First-principles data

At the MACE-MPA-0+D3(BJ) (machine-learned potential) level, Zr2SnGeO8 (I-42m) shows a G_Hill of 73.50 GPa, an aggregate Young's modulus Y (VRH) of 198.0 GPa, an elastic stiffness coefficient c11 of 383.7 GPa, an elastic stiffness coefficient c12 of 159.3 GPa, an elastic stiffness coefficient c13 of 133.1 GPa and an elastic stiffness coefficient c33 of 334.5 GPa.